formula	case	theory	remark	result
inward diffusion of B at the Si-terminated CoSi2(111) surface	2.0 B atoms/nm², from its most stable site up to 2.58 Å deep to that 2.58 to 5.16 Å deep	RPBE on rescaled rev-vdW-DF2 geometries	not checked against measurements; the thin clean slab is slightly more stable with its upper planes slid; metastable, as a structure with a displaced host atom lies over 1 eV lower	energy barrier for the entire pathway, neglecting zero-point vibrational energy 0.52 eV
silicon (100)-(2×1) with a single fluorine on each dimer atom	etch step (*Si)2(*SiF)Si• + PF5(g) → (*Si)2(*SiF)SiF + PF4(g) (the dangling bond taking F from PF5), A = 1.18 nm² per surface cell	r2SCAN+rVV10	this method missed its lab check on barriers; includes a rearrangement after desorption; its electronic state is in doubt; semilocal DFT tends to lower or remove radicals' barriers; the path was followed in a higher electronic state	overall activation barrier including product desorption (maximum energy increase from any state to a subsequent one) 0.66 eV
stepped Si(001)-2x1:H surface, SB steps, no rebonding at the edge	reaction H* + H* → H2(g) (recombinative desorption) at two neighbouring atoms of a step's edge (Si-H and Ge-H), lateral cell area of 4.73 nm²	r2SCAN+rVV10	this method missed its lab check on barriers; a spin crossing wasn't calculated; a state with two lone dangling bonds may have a lower, spin-polarized form; includes a rearrangement after desorption	effective energy barrier including the desorption step (largest climb from any state to any later state) 2.21 eV
inward transport of nitrogen atoms at the (111)-oriented iridium surface	N_ads → N_sub for the weakest-bound of 3 adatoms per cell (5.2 atoms nm⁻²), minimum-energy sites, subsurface site taken within the first 2.15 Å, coadsorbates staying on the surface	RPBE on rescaled rev-vdW-DF2 geometries	not checked against measurements; metastable, as a structure with two adatoms bonded lies lower	energy barrier for the entire pathway, neglecting zero-point vibrational energy 2.27 eV